According to DFT-PBEsol, a neutral Pd antisite on the Si site in PtPdSi (I-4m2) (pure-element reservoirs, 24-atom supercell) has an E_f of 3.09 eV.
In the lab, ZrO2 (monoclinic, P21/c) shows a mean surface energy of 3.4 J/m² (surface enthalpy, anhydrous surface, averaged over facets, calorimetry on nanoparticles). According to DFT-PBE, the (001) surface plane of anatase-type ZrO2 (10.8 Å thin film) has a surface energy γ of 1.11 J m-2.
According to PBE+D3(BJ), a neutral O vacancy (next to 3 Nb) in NbWO4 (P-6m2) (pure-element reservoirs, 24-atom supercell) has an E_f of 4.51 eV.
At the DFT-PBE level, a neutral Zn vacancy (site 2 of 5) in Zn5SSe3Te (Imm2) (30-atom cell, from the pure elements) shows an E_f of 2.17 eV.